First-principles data

According to transition-state theory on r2SCAN-D4//PBE0-D3(BJ), the gas-phase reaction Y(NMe2)3 → YH(NMe2)2 + MeN=CH2 (remark: not checked against measurements; the saddle lies below the separated products) has a log10 of the high-pressure-limit rate constant in s⁻¹ at 200 °C of -2.0 and a log10 of the high-pressure-limit rate constant in s⁻¹ at 300 °C of 1.7.